ordered CdS0.5Se0.5 (space group R3m, #160), biaxial ε∥ = -3%, (0001) plane; Stillinger-Weber (force field); minimum optical phonon frequency ω_min at the Γ point (imaginary modes negative) 85.31 1/cm
Zn4Se3Te (space group Cm); Stillinger-Weber (force field); minimum optical phonon frequency ω_min at the Γ point (imaginary modes negative) 77.54 1/cm
ordered MgS0.5Se0.5 (space group P4/mmm, #123), uniaxially strained by -1.5% along [110]; DFT (r2SCAN); minimum optical phonon frequency ω_min at the Γ point (imaginary modes negative) 103.8 1/cm
rhombohedral AgBiSe2 (space group R-3m, #166), uniaxially strained by +3.6% along [11-20]; MACE-MPA-0 (machine-learned potential); minimum optical phonon frequency ω_min at the Γ point (imaginary modes negative) 38.94 1/cm
FePt2Ni (space group Pmmm, #47); EAM (force field); minimum optical phonon frequency ω_min at the Γ point (imaginary modes negative) 68.47 1/cm
ordered Hf0.25Zr0.75O2 (space group R-3m, #166); MACE-MPA-0 (machine-learned potential); minimum optical phonon frequency ω_min at the Γ point (imaginary modes negative) 77.16 1/cm
Zn3S2Se (space group P3m1, #156), biaxial ε∥ = +2.4%, (0001) plane; DFT (PBEsol); minimum optical phonon frequency ω_min at the Γ point (imaginary modes negative) 36.15 1/cm; orientationally averaged electronic relative permittivity εr,∞ 6.594; long-wavelength index of refraction (isotropic average) 2.568
IrRh (space group P4/mmm, #123); vdW-DF-cx; minimum optical phonon frequency ω_min at the Γ point (imaginary modes negative) 172.8 1/cm
O3-type NaCrO2, uniaxial strain ∥ [1-100]: -3%, transverse dimensions constant; MACE-MPA-0+D3(BJ) (machine-learned potential) (remark: not the ground state); minimum optical phonon frequency ω_min at the Γ point (imaginary modes negative) 186.9 1/cm
YScInN3 (space group P3m1, #156), applied [11-20]–[0001] shear of +2.4%; PET-OMat-S (machine-learned potential); minimum optical phonon frequency ω_min at the Γ point (imaginary modes negative) 93.23 1/cm
ZrTaN2 (space group P-6m2, #187); DFT (LDA); minimum optical phonon frequency ω_min at the Γ point (imaginary modes negative) 149.3 1/cm
Na2LiAsO4 (space group P-6m2, #187); SevenNet-l3i5 (machine-learned potential); minimum optical phonon frequency ω_min at the Γ point (imaginary modes negative) 95.41 1/cm
NaPbZrNbO6 (space group F-43m, #216); SevenNet-0 (machine-learned potential); minimum optical phonon frequency ω_min at the Γ point (imaginary modes negative) -146.0 1/cm
Ta2RuCo (space group P4/mmm, #123); MACE-MPA-0 (machine-learned potential) (remark: not the ground state); minimum optical phonon frequency ω_min at the Γ point (imaginary modes negative) -30.06 1/cm
AsPSe3 (space group C2/m); PET-OMAD-S+D3(BJ) (machine-learned potential); minimum optical phonon frequency ω_min at the Γ point (imaginary modes negative) 68.29 1/cm
K2Ca2Cl5Br (space group Cmmm, #65); PET-MAD-S 1.6+D3(BJ) (machine-learned potential); minimum optical phonon frequency ω_min at the Γ point (imaginary modes negative) -73.95 1/cm
NiBr2 (space group R-3m, #166), biaxial ε∥ = +2.4%, (0001) plane; CHGNet 0.3.0+D3(BJ) (machine-learned potential); minimum optical phonon frequency ω_min at the Γ point (imaginary modes negative) 50.82 1/cm
Rb2TaNbO6 (space group Fm-3m, #225), with the lattice vectors of K2TaNbO6; DFT (PBEsol); minimum optical phonon frequency ω_min at the Γ point (imaginary modes negative) -92.20 1/cm; orientationally averaged electronic relative permittivity εr,∞ 6.222; long-wavelength index of refraction (isotropic average) 2.494; refractive index difference ne − no 0.000
rutile SnO2 (space group P4_2/mnm, #136), biaxial ε∥ = +3%, (001) plane; DFT (PBE); minimum optical phonon frequency ω_min at the Γ point (imaginary modes negative) 121.0 1/cm
LaCuOS (space group P4/nmm, #129), uniaxially strained by -1.5% along [110]; DFT (PBEsol); minimum optical phonon frequency ω_min at the Γ point (imaginary modes negative) 67.86 1/cm; orientationally averaged electronic relative permittivity εr,∞ 7.609; long-wavelength index of refraction (isotropic average) 2.759
2H-Ge; MACE-MPA-0 (machine-learned potential); minimum optical phonon frequency ω_min at the Γ point (imaginary modes negative) 75.73 1/cm
Hf8C5 (space group R-3m, #166); SevenNet-0 (machine-learned potential); minimum optical phonon frequency ω_min at the Γ point (imaginary modes negative) 108.9 1/cm
ferroelectric orthorhombic ZrO2, biaxial ε∥ = +3%, (100) plane; DFT (r2SCAN); minimum optical phonon frequency ω_min at the Γ point (imaginary modes negative) 113.2 1/cm; orientationally averaged electronic relative permittivity εr,∞ 5.087; long-wavelength index of refraction (isotropic average) 2.256 [lab value: unstrained ZrO2 (phase not stated): electronic permittivity 4.8 (from refractive index squared), refractive index 2.16 (at 589.3 nm, average over directions)]
MgAg (space group R-3m), -3% biaxial strain in the (0001) plane; DFT (LDA); minimum optical phonon frequency ω_min at the Γ point (imaginary modes negative) 121.9 1/cm
In3O4Br (space group P4/mmm); MACE-MPA-0 (machine-learned potential); minimum optical phonon frequency ω_min at the Γ point (imaginary modes negative) -74.75 1/cm
SnWO5 (space group Pm); DFT (PBEsol); minimum optical phonon frequency ω_min at the Γ point (imaginary modes negative) -104.4 1/cm
cinnabar CdTe (space group P3121); Stillinger-Weber (force field); minimum optical phonon frequency ω_min at the Γ point (imaginary modes negative) 22.34 1/cm
ordered Mg0.5Zn0.5O (space group P3m1, #156), biaxial ε∥ = +1.2%, (0001) plane; DFT (PBE); minimum optical phonon frequency ω_min at the Γ point (imaginary modes negative) 136.0 1/cm; orientationally averaged electronic relative permittivity εr,∞ 3.801; long-wavelength index of refraction (isotropic average) 1.950
orthorhombic CaBr2, biaxial ε∥ = +2.4%, (100) plane; vdW-DF-cx; minimum optical phonon frequency ω_min at the Γ point (imaginary modes negative) 47.55 1/cm
ZrMo2Cr (space group P2/m, #10); SevenNet-0 (machine-learned potential) (remark: doubtful: it relaxed to a cell whose proportions differ from the given one's by over 8%); minimum optical phonon frequency ω_min at the Γ point (imaginary modes negative) 92.65 1/cm
MoSTe (space group R3m), -1.6% biaxial strain in the (0001) plane; optB88-vdW; minimum optical phonon frequency ω_min at the Γ point (imaginary modes negative) 157.6 1/cm
TaMoN2 (space group P-3m1); DFT (PBE); minimum optical phonon frequency ω_min at the Γ point (imaginary modes negative) 162.3 1/cm